| crystal | space group | system | method | remark | result |
|---|---|---|---|---|---|
| Ba3SrFe2S9 | No. 156 | - | DFT (PBEsol) | not the ground state | DOS within ~0.4 eV of EF 0.826 states/eV per atom; maximum local spin moment 2.015 Bohr magnetons |
| Ti3C | No. 62 | - | DFT (LDA) | - | DOS within ~0.4 eV of EF 0.841 states/eV per atom |
| MnCoNi2 | No. 47 | (001) biaxial strain, ε = +1.5% | DFT (PBEsol) | - | DOS within ~0.4 eV of EF 1.280 states/eV per atom; maximum local spin moment 2.924 Bohr magnetons; strain energy per atom 6.197 meV/atom; mean in-plane stress (negative in compression) 6.161 GPa |
| SrLaCu2Ge12 | No. 139 | under biaxial strain of +1% in the (100) plane, other dimensions fixed | DFT (r2SCAN) | - | DOS within ~0.4 eV of EF 0.387 states/eV per atom; strain energy per atom 1.052 meV/atom; mean in-plane stress (negative in compression) 1.139 GPa |
| Fe6AlGaSi4 | P6/mmm | - | DFT (PBEsol) | - | DOS within ~0.4 eV of EF 0.628 states/eV per atom; spin polarization around the Fermi energy -54.78 %; G_VRH 105.6 GPa; Young's modulus E in the Hill approximation 265.4 GPa; elastic modulus C11 342.6 GPa; elastic modulus C12 125.6 GPa |
| Cu4MgCd3Bi4 | No. 215 | - | hybrid DFT (HSE06) | - | DOS within ~0.4 eV of EF 0.230 states/eV per atom |
| Mo3RuIrPt | Amm2 | -1.2% uniaxial strain along [001] | DFT (LDA) | - | DOS within ~0.4 eV of EF 0.797 states/eV per atom |
| Sc2MnPt9 | I4/mmm | - | DFT (PBEsol) | not the ground state | DOS within ~0.4 eV of EF 0.756 states/eV per atom; spin polarization around the Fermi energy 22.77 %; maximum local spin moment 3.805 Bohr magnetons |
| SrCa2Cu9 | No. 166 | - | DFT (PBEsol) | - | DOS within ~0.4 eV of EF 0.448 states/eV per atom |
| AgC4As3 | Ima2 | - | rev-vdW-DF2 | - | DOS within ~0.4 eV of EF 0.260 states/eV per atom |
| TaSi7C3Ge5 | No. 160 | - | DFT (PBEsol) | - | DOS within ~0.4 eV of EF 0.245 states/eV per atom |
| HfZr2TiN4 | Pmm2 | - | r2SCAN+SOC | - | DOS within ~0.4 eV of EF 0.354 states/eV per atom |
| NpH3 (neptunium trihydride) | No. 164 | under biaxial strain of +3.6% in the (0001) plane, other dimensions fixed | DFT (r2SCAN) | - | DOS within ~0.4 eV of EF 0.546 states/eV per atom; strain energy per atom 17.14 meV/atom; mean in-plane stress (negative in compression) 6.590 GPa |
| ZrTa2Fe3 | P4/mmm | no spin | r2SCAN+SOC | - | DOS within ~0.4 eV of EF 1.029 states/eV per atom |
| Sc4SiPS2 | No. 66 | - | DFT (r2SCAN) | - | DOS within ~0.4 eV of EF 0.238 states/eV per atom |
| CrRh2Ni9 | No. 123 | - | DFT (LDA) | - | DOS within ~0.4 eV of EF 1.668 states/eV per atom; spin polarization around the Fermi energy 6.98 %; maximum local spin moment 1.108 Bohr magnetons |
| Nb2MoReSe8 | No. 156 | - | SCAN+rVV10 | - | DOS within ~0.4 eV of EF 0.496 states/eV per atom |
| Ta3NbAl12 | No. 229 | - | LAK | - | DOS within ~0.4 eV of EF 0.472 states/eV per atom |
| MnNi2As | No. 123 | - | DFT (r2SCAN) | - | DOS within ~0.4 eV of EF 0.581 states/eV per atom; spin polarization around the Fermi energy -20.72 %; maximum local spin moment 3.714 Bohr magnetons |
| Hf3TiSe8 | R-3m | on the lattice of Hf3TiS8 | DFT (LDA) | - | DOS within ~0.4 eV of EF 0.221 states/eV per atom |
| MnFe14Si | No. 65 | +1.5% axial strain in the [100] direction | SOGGA | - | DOS within ~0.4 eV of EF 1.013 states/eV per atom; spin polarization around the Fermi energy 27.13 %; maximum local spin moment 2.271 Bohr magnetons |
| Co7Ni5 | No. 25 | +3% axial strain in the [001] direction | rev-vdW-DF2 | - | DOS within ~0.4 eV of EF 1.199 states/eV per atom; spin polarization around the Fermi energy -60.69 %; maximum local spin moment 1.626 Bohr magnetons |
| Cu2Bi2O7 | No. 12 | - | vdW-DF-cx | - | DOS within ~0.4 eV of EF 0.464 states/eV per atom |
| Ba6Sr5CaMg4 | No. 12 | (010) biaxial strain, ε = +1% | DFT (r2SCAN) | - | DOS within ~0.4 eV of EF 1.191 states/eV per atom; mean in-plane stress (negative in compression) 0.187 GPa |
| Cr5B3 | No. 140 | (001) biaxial strain, ε = +0.75% | optB86b-vdW | - | DOS within ~0.4 eV of EF 0.835 states/eV per atom |
| Ti2CuAl3 | No. 194 | sheared by +2.4% between the [11-20] and [0001] axes | DFT (PBEsol) | - | DOS within ~0.4 eV of EF 0.817 states/eV per atom; spin polarization around the Fermi energy -6.22 %; maximum local spin moment 0.264 Bohr magnetons; strain energy per atom 2.327 meV/atom; σ_shear 2.099 GPa |
| Ru2CoNiAl4 | No. 119 | - | vdW-DF2 | - | DOS within ~0.4 eV of EF 0.508 states/eV per atom; energy relative to the P4/mmm ordering with 100% unlike pairs 14.07 meV/atom |
| Zr2VAl3 | R-3m | spins alternating (10-10) planes | DFT (LDA) | - | DOS within ~0.4 eV of EF 0.899 states/eV per atom; maximum local spin moment 0.000 Bohr magnetons |
| CrSnS2 | R-3m | spins up-up-down | HISS | - | DOS within ~0.4 eV of EF 0.132 states/eV per atom; spin polarization around the Fermi energy 5.82 %; maximum local spin moment 2.768 Bohr magnetons; energy relative to the ferromagnetically initialized state -1.612 meV per Cr atom |
| CaGaAl | No. 194 | - | DFT (PBEsol) | - | DOS within ~0.4 eV of EF 0.404 states/eV per atom |
| W5Se8Te2 | P3m1 | - | DFT (r2SCAN) | - | DOS within ~0.4 eV of EF 0.416 states/eV per atom |
| HfTa2AlC4 | No. 1 | ordered, space group P1, 58% unlike pairs | DFT (PBEsol) | - | DOS within ~0.4 eV of EF 0.187 states/eV per atom; relative energy vs. C2/m ordering 5.037 meV/atom |